DFT results

[transition-state theory on r2SCAN+rVV10 (no better than guessing on published processes)] bare Ru(0001) versus amorphous SiO2 with 4.1 OH per nm², initial uptake of tetrakis(dimethylamido)titanium after the inhibitor bis(dimethylamino)dimethylsilane (100 Pa; a layer with a one-molecule gap in each cell wherever it stays), precursor at 10 Pa (remark: this method missed its lab check on sticking probabilities; first steps on ideal surfaces, not a film's selectivity; one patch of a glass that a learned potential made; the slab has a lower form; this approach missed its lab check on selectivity; uptake on Ru(0001) may be too high; uptake on SiO2 may be too high): log10 of the ratio of the uptake rate on Ru(0001) to that on SiO2 at 150 °C = -2.0, log10 of the ratio of the uptake rate on Ru(0001) to that on SiO2 at 250 °C = -2.7, log10 of the ratio of the uptake rate on Ru(0001) to that on SiO2 at 350 °C = -2.8